Calculated properties

crystal; space group; system; observed; theory; remark; result
Pd2TlSe3; P-3m1; -; -; DFT (r2SCAN); -; "lattice thermal conductivity along a at 300 K by the Boltzmann equation in r2SCAN 1.98 W/(m K); lattice thermal conductivity along b at 300 K by the Boltzmann equation in r2SCAN 1.98 W/(m K); lattice thermal conductivity along c at 300 K by the Boltzmann equation in r2SCAN 0.36 W/(m K); free path beyond which half of the heat is carried at 300 K by the Boltzmann equation in r2SCAN 18.5 nm; mean lattice thermal conductivity with one isotope of each element at 300 K by the Boltzmann equation in r2SCAN 1.49 W/(m K); share of the heat-carrying phonons' scattering that is by four-phonon collisions at 300 K by the Boltzmann equation in r2SCAN 14.8 %"
GaZnAgS3; Cm; -; -; phonons at Γ and the response to a field (r²SCAN); -; "static permittivity, as AMSET was given it 9.0; polar phonon's effective energy 38 meV"
Ca2PtO4; Cmmm; -; -; hybrid DFT (HSE06); -; volume 14 Å³ per atom
BeV4C2; Cmcm; -; -; DFT (r2SCAN); -; "width of the hyperbolic range of photon energy 0.00 eV; chroma C* 1; lightness L* 78; redness a* 1; yellowness b* 1; least plasma energy over polarisations 1.82 eV"
V3Co; Pm-3n; -; -; DFT (r2SCAN); -; "root-mean-square Fermi velocity 3.52 10⁵ m/s; plasma frequency along a 3.56 eV; plasma frequency along b 3.56 eV; plasma frequency along c 3.56 eV"
Y2CuTe; Cmcm; -; -; hybrid DFT (HSE06); -; calculated band gap 0.0 eV
Al3MnHf2; R-3m; -; -; DFT (r2SCAN); -; formation energy -0.5 eV per atom
hawleyite (CdS); -; -; -; HSE06, with r²SCAN's spin-orbit correction; -; calculated band gap in the photodiode 2.18 eV
AlNiTa4; P4/mcc; (332) surface, spin-unpolarized; -; DFT (r2SCAN); -; work function 4.4 eV
LiY12Co6; Im-3; -; -; DFT (r2SCAN); -; "width of the hyperbolic range of photon energy 0.00 eV; chroma C* 3; lightness L* 78.1; redness a* 2; yellowness b* -2; least plasma energy over polarisations 1.59 eV"
ZnMg2Sc; I4/mmm; -; -; DFT (r2SCAN); -; phonon-limited resistivity at 300 K along the best direction 15.68 μΩ cm
Lu2SrSe4; Pnma; -; -; G0W0 with spin-orbit coupling; -; calculated band gap 2.7 eV
Al2GeS; I-42d; -; -; DFT (r2SCAN); -; "lattice thermal conductivity in its best direction at 300 K by the Boltzmann equation in r2SCAN 17.42 W/(m K); rise in the lattice thermal conductivity in r2SCAN at 300 K with one isotope of each element 4.52 %"
CuAu-ordered GaAs0.5P0.5; P-4m2; -; GaAs0.5P0.5 (alloy, F-43m): thermal conductivity = 0.14 W/(cm K) (polycrystal, 273 K, Te-, Se- or Si-doped, n = 2-4e18 cm-3); Boltzmann equation in the hybrid HSE06; -; "share of the lattice thermal conductivity that is tunnelling between modes at 300 K by the Boltzmann equation in HSE06 0.13 %; ratio of the best direction's lattice thermal conductivity to the worst's at 300 K by the Boltzmann equation in HSE06 1.18; lattice thermal conductivity in its worst direction at 300 K by the Boltzmann equation in HSE06 41.28 W/(m K); mean width of the phonons, as a share of their frequency, at 300 K by the Boltzmann equation in HSE06 0.53 %; mean lattice thermal conductivity at 300 K by the Boltzmann equation in HSE06 46.10 W/(m K); mean lattice thermal conductivity in HSE06 at 300 K in grains of 20 nm 6.22 W/(m K)"
Nb5Se2; I4/mmm; (001) surface; -; r²SCAN+rVV10; -; surface energy 0.3 J/m²
tetradymite (Bi2Te2S); -; -; -; vdW-DF-cx; -; magnetic moment 0.0 μB per atom
CrFe11Si4; R-3m; -; -; Meep, on r²SCAN; -; "wire-grid extinction ratio at 193 nm 26.0 dB; wire-grid transmittance at 193 nm 28 %"
Cu3SrO4; Pm-3n; temperature: 300; -; hybrid DFT (HSE06); without scattering by spins; "lattice thermal conductivity in its best direction at 300 K by the Boltzmann equation in HSE06 11.90 W/(m K); mean lattice thermal conductivity with one isotope of each element at 300 K by the Boltzmann equation in HSE06 12.03 W/(m K); lattice thermal conductivity along a at 300 K by the Boltzmann equation in HSE06 11.90 W/(m K); lattice thermal conductivity along b at 300 K by the Boltzmann equation in HSE06 11.90 W/(m K); lattice thermal conductivity along c at 300 K by the Boltzmann equation in HSE06 11.90 W/(m K)"
BaGe2O5; C2/c; -; -; DFT (r2SCAN); -; "shear modulus 25 GPa; Young's modulus 64 GPa"
Rb6Si10O23; Amm2; -; -; DFT (r2SCAN); -; formation energy -2.8 eV per atom
Pt2LaSi2; P4/nmm; -; -; DFT (r2SCAN); -; formation energy -1.2 eV per atom
SnZn2GeP4; I-4; -; -; r²SCAN+rVV10; -; "density 4.40 g/cm³; energy above competing phases 7 meV/atom; cohesive energy 3.40 eV/atom"
σ-AlNb2; -; -; -; DFT (r2SCAN); -; bulk modulus 167 GPa
Bi12GaO20; I23; -; -; DFT (r2SCAN); -; bulk modulus 60 GPa